Simulation summary

* bare (111)-oriented copper surface, surface Cu atom (bonded to 9 Cu, and to Cl of the adsorbate; 0.1 Å above the adsorbate-free surface's top heavy atom) beside intact adsorbed HfCp2Cl2, surface coverage 1.14 nm⁻²: r2SCAN+rVV10 minimum Cu–Cu bond length 2.53 angstrom, largest bond length d(Cu–Cu) 2.56 angstrom, length of the Cu-Cl bond to the adsorbed species 2.49 angstrom